Simulation summary

Ba5Ga2Al3Sn in P-6m2 by DFT-HSE06 => near-Fermi-level density of states (DOS, window half-width ≈ 0.4 eV) 0.344 states/eV per atom
Fe3Al in Fm-3m, No. 225 by DFT-r2SCAN => near-Fermi-level density of states (DOS, window half-width ≈ 0.4 eV) 0.763 states/eV per atom, spin polarisation in the vicinity of the Fermi level -54.52 %, highest spin moment of any atom 2.632 μ_B; vs expt.: ordered moment 2.14 μB (ordered bcc, for Fe, Fe site with eight Fe neighbours)
La3Ga4Cl in I4/mcm, No. 140 by DFT-PBEsol => near-Fermi-level density of states (DOS, window half-width ≈ 0.4 eV) 0.413 states/eV per atom
Zr3Ti2Ir3 in P6_3/mcm, No. 193 by DFT-HSE06 => near-Fermi-level density of states (DOS, window half-width ≈ 0.4 eV) 0.753 states/eV per atom
Heusler MnCo2Ge, Sn dopant on a Co site, 1-in-16 replacement by DFT-PBEsol => near-Fermi-level density of states (DOS, window half-width ≈ 0.4 eV) 0.431 states/eV per atom, spin polarisation in the vicinity of the Fermi level 34.69 %, total magnetization of the cell 41 μ_B, highest spin moment of any atom 3.103 μ_B
Ca2AgZn4Ge3 in P-4m2, No. 115 by DFT-r2SCAN => near-Fermi-level density of states (DOS, window half-width ≈ 0.4 eV) 0.239 states/eV per atom
Pd3Cu13 in Amm2, No. 38, neutral Pd-on-Cu antisite (site 5 of 7), 32-site supercell by DFT-r2SCAN => near-Fermi-level density of states (DOS, window half-width ≈ 0.4 eV) 0.309 states/eV per atom
Ca3AuAl3Ge2 in P31m, No. 157, Zn dopant on an Al site, 1-in-9 replacement by DFT-PBEsol => near-Fermi-level density of states (DOS, window half-width ≈ 0.4 eV) 0.182 states/eV per atom
VPd14Ga in P4/mmm, No. 123 by vdW-DF-cx => near-Fermi-level density of states (DOS, window half-width ≈ 0.4 eV) 1.137 states/eV per atom
Cs2NaWF6 in Fm-3m, neutral Na interstitial, 30-atom cell by DFT-HSE06 (remark: doubtful: the average over energy may be far from the value at the Fermi level itself, and can even change the other way) => near-Fermi-level density of states (DOS, window half-width ≈ 0.4 eV) 0.287 states/eV per atom
SrMgPdSi2 in I-4m2, No. 119, neutral Pd-on-Si antisite, 25-site supercell by r2SCAN+rVV10 => near-Fermi-level density of states (DOS, window half-width ≈ 0.4 eV) 0.364 states/eV per atom
Hf4MnRh3 in P4/mmm, No. 123, Co dopant on a Rh site (next to 8 Hf and 6 Rh), 1-in-12 replacement by BEEF-vdW => near-Fermi-level density of states (DOS, window half-width ≈ 0.4 eV) 0.677 states/eV per atom, spin polarisation in the vicinity of the Fermi level -0.05 %, highest spin moment of any atom 0.997 μ_B